DFT results

rev-vdW-DF2 predicts that neutral Sn on the Si site (site 2 of 9) in Ge6Si9Sn (Pm) (32-atom cell, from the pure elements) (remark: doubtful: it includes the strain energy of another functional's geometry) has a formation energy of 0.76 eV. DFT (PBEsol) gives neutral Mg on the Sn site (site 2 of 4) in Mg-La-Sn compound MgLa2Sn9 (P4/mmm) (24-atom cell, from the pure elements) a formation energy of 0.28 eV. MACE-MPA-0 (machine-learned potential) predicts that the neutral Ag vacancy (site 2 of 3) in Ag6TaNbS8 (silver tantalum niobium sulfide) (P-4m2) (32-atom cell, from the pure elements) has a formation energy of 0.42 eV. DFT (r2SCAN) gives neutral interstitial Au in Mg-Au-In compound MgAu6In (P-6m2) (24-atom cell, from the pure elements) a formation energy of 1.81 eV.